Simulation summary

r2SCAN+rVV10 run on hafnium indium carbide (Hf₂InC) (space group R3m, #160) finished: average DOS within approximately ±0.2 eV of the Fermi level = 0.218 states/eV per atom, avg. Fermi velocity v_F = 6.748 10⁵ m/s
r2SCAN run on MoSi₄Ti (space group F222, #22) finished: average DOS within approximately ±0.2 eV of the Fermi level = 0.302 states/eV per atom, free-carrier plasma energy averaged over all directions = 3.216 eV, orientation-averaged ρλ product = 22.22 10⁻¹⁶ Ω m²
r2SCAN+SOC run on NiPt₂ (space group I4/mmm, #139) finished: average DOS within approximately ±0.2 eV of the Fermi level = 0.845 states/eV per atom, maximum spin magnetic moment on a single atom = 1.002 μB, magnitude of the largest atomic orbital magnetic moment = 0.072 μB
PBEsol run on InNV₂ (space group R3̄m, #166) finished: average DOS within approximately ±0.2 eV of the Fermi level = 0.893 states/eV per atom, avg. Fermi velocity v_F = 3.146 10⁵ m/s, Hill-averaged shear modulus G_H = 68.45 GPa, Young's modulus E in the Hill approximation = 181.0 GPa, elastic modulus C11 = 281.1 GPa, elastic modulus C12 = 119.9 GPa
PBEsol run on CHf₃N₄V₂ (space group P3m1, #156) finished: average DOS within approximately ±0.2 eV of the Fermi level = 0.649 states/eV per atom, spin polarisation of the electronic states near the Fermi level = -9.49 %, maximum spin magnetic moment on a single atom = 0.229 μB
vdW-DF3-opt2 run on AuCu3-type Tl₃Y (space group Pm3̄m, #221) finished: average DOS within approximately ±0.2 eV of the Fermi level = 0.530 states/eV per atom, avg. Fermi velocity v_F = 6.613 10⁵ m/s
HSE06 run on alpha-Ti (space group P63/mmc), -1% uniaxial strain along [11-20] finished: average DOS within approximately ±0.2 eV of the Fermi level = 0.567 states/eV per atom, avg. Fermi velocity v_F = 4.179 10⁵ m/s, E(ε) − E(0) = 0.795 meV/atom, uniaxial stress σ (positive in tension) = -1.570 GPa
r2SCAN-L run on Al₃Ru (space group P4/nmm, #129) finished: average DOS within approximately ±0.2 eV of the Fermi level = 0.515 states/eV per atom